Calculated properties

| crystal | space group | theory | ΔE_f [eV/atom] | expt. |
|---|---|---|---|---|
| Na2MnO3 | C2/m | HSE06 | -1.72 | - |
| Pt2S3 | Pmmn | rev-vdW-DF2 | -0.19 | - |
| RbSrBr3 | Imma | r2SCAN+rVV10 | -2.23 | - |
| Cu3Sn | P63/mmc | r2SCAN | 0.03 | Cu3Sn (ε): formation enthalpy = -30 kJ/mol |
| Fe6CoSi | R-3m | r2SCAN | -0.16 | - |
| MgAl2SiN4 | I-42m | r2SCAN+rVV10 | -1.51 | - |
| Zn2SnGeP4 | I-4 | r2SCAN | -0.28 | - |
| RbCr3S5 | C2/m | r2SCAN | -1.18 | - |